First-principles data

crystal	symmetry	system	theory	remark	result
KAlSeTe	I2_12_12_1	+3.6% [010] uniaxial strain	r2SCAN+SOC	-	strain energy Es 5.030 meV atom⁻¹; uniaxial stress σ (positive in tension) 1.371 GPa
NbW2Mo9	Immm	(010) in-plane biaxial strain of +1.5%	r²SCAN	doubtful	strain energy Es 9.687 meV atom⁻¹